DFT results

According to r²SCAN+rVV10, Cu1 Ga1 Pd3 in Cmcm, no. 63 has a volume of 13.8 Å³ per atom.
According to DFT-HSE06, Cu1 P1 Sr1 in P6<sub>3</sub>/mmc, no. 194 has a volume of 20.9 Å³ per atom.
At the RPBE level, the (112) surface of TmPdGa5 in P4/mmm shows an adsorption energy of H by RPBE of 0.11 eV.
According to DFT-r2SCAN, WGeAs in C2/m has an elongation of the equilibrium shape of 1.01, a flatness of the equilibrium shape of 1.16, a share of the equilibrium shape on its main form of face of 18 %, a mean surface energy of the equilibrium shape of 1.55 J/m², a formation energy of a 5 nm particle of 0.202 eV per atom and a sphericity of the equilibrium shape of 0.94.
At the r²SCAN+rVV10 level, Bi3 Pd2 Sr2 in Cmcm, no. 63 shows an energy of formation of -0.70 eV per atom.
At the r²SCAN+U level, Fe1 Ni8 O16 Zn7 in R-3m, no. 166 shows a largest atomic moment of 3.43 μB, a magnetisation of 0.00 T and a lead of parallel spins over the best other order of -21 meV per magnetic atom.
At the GW (G0W0@r²SCAN) level, Ag8 As1 Hf4 O32 P7 in P1, no. 1 (start: r²SCAN) shows a calculated band gap of 4.34 eV.
According to r²SCAN+rVV10, Cd7 Hg8 Ir1 Se8 Te8 in P1, no. 1 has a calculated band gap of 0.00 eV.
At the DFT-r2SCAN level, Al1 Co1 Sc1 in Amm2, no. 38 shows a volume of 15.5 Å³ per atom.
According to DFT-r2SCAN, the (111) face of Cd1 Cu2 Zr1 in Fm-3m, no. 225 has a work function of 4.38 eV.
According to DFT-HSE06, pyrochlore Lu<sub>2</sub>V<sub>2</sub>O<sub>7</sub> has a calculated least direct gap of 2.47 eV.
At the HSEsol level, Br24 Cs16 Hg7 I8 Sr1 in Cm, no. 8 shows an energy of formation of -1.42 eV per atom.
At the the study of doping limits (r²SCAN, against HSE06's band edges) level, defect chalcopyrite ZnGa<sub>2</sub>Te<sub>4</sub> shows a n-type doping limit below the conduction-band bottom of 0.599 eV and a p-type doping limit above the valence-band top of 0.38 eV.
At the DFT-r2SCAN level, Ba1 Ir2 Ni1 in R3m, no. 160 (remark: the magnetic order is undecided) shows a net moment of 0.00 μB per atom.
At the DFT-r2SCAN level, Al16 Cu1 Ga8 In7 O48 in C2, no. 5 shows a shear modulus of 64 GPa and a Young's modulus of 164 GPa.
According to r²SCAN+rVV10, Pd2HfIn in Fm-3m has an energy of formation of -0.75 eV per atom.
At the HSE06 with spin-orbit coupling where it matters, at 300 K level, Pb2SeS in R-3m shows a density-of-states mass of the holes in HSE06 of 0.15 mₑ.
At the DFT-r2SCAN level, the (01-18) face of Au2 Cd3 in R-3m, no. 166 shows a work function of 4.05 eV.
According to HSE06+D3, a neutral vacant S site in Bi2 S5 Sr2 in Pnma, no. 62 (S-rich) has a defect formation energy of 2.15 eV.
According to DFT-r2SCAN, SmCo4B4 in P42/n has an energy of formation of -0.42 eV per atom.
According to DFT-HSE06, Nd3 Sb5 Ti1 in P6<sub>3</sub>/mcm, no. 193 (remark: 4f levels left out) has a calculated band gap of 0.00 eV.
According to r²SCAN+U, scaled to measurement, double perovskite Sr<sub>2</sub>MgTeO<sub>6</sub> in I4/m, no. 87 has an energy of Mn²⁺'s emission from r2SCAN+U of 1.99 eV.
According to the study of a defect in HSE06 (with r²SCAN's lattice and size correction), a Cd dopant on an In site in ordered In<sub>0.5</sub>Al<sub>0.5</sub>N in Pna2<sub>1</sub>, no. 33 has a defect's acceptor level by HSE06, above the valence-band top of 0.74 eV and a defect's deepest level by HSE06, from the nearer band edge of 0.74 eV.
At the HSE06 with spin-orbit coupling where it matters, over all directions level, ordered Ga<sub>0.75</sub>Al<sub>0.25</sub>P in I-42m, no. 121 (carriers: electrons) shows a mean electron mass of 0.40 electron masses.